| Formula | Space group | Functional | Complexity factor of the electrons in HSE06 | Electron mass in HSE06, in the lightest direction [mₑ] | Electron mass in HSE06, in the heaviest direction [mₑ] | Least vertical distance from the electrons' band to the next, near its edge, in HSE06 [eV] | Assured complexity factor of the electrons in HSE06 | Assured density-of-states mass of the electrons in HSE06 [mₑ] |
|---|---|---|---|---|---|---|---|---|
| rhombohedral GaGeSe | R-3m, #166 | hybrid DFT (HSE06) | 0.9 | 0.12 | 0.13 | 1.02 | 0.9 | 0.12 |
| monoclinic HgZnBe2Te4 | Pc, #7 | hybrid DFT (HSE06) | 1.9 | 0.29 | 0.63 | 0.04 | 1.1 | 0.46 |